{"formula": "the reaction SiH3CH3* → SiH2CH3* + H* on Si-terminated CoSi2(111) precovered with 6.3 CH2CHCH2 per nm²", "case": "1.12 nm² cell", "xc": "optB88-vdW//rev-vdW-DF2", "remark": "the same calculation in rev-vdW-DF2 missed its lab check on clean surfaces' barriers; the surface itself rearranges; the search may have missed a lower arrangement of the layer; no saddle was found on the path; it binds differently on the clean surface", "energy of the proposed path's top less that on the clean surface, both relative to the gas [eV]": 1.51}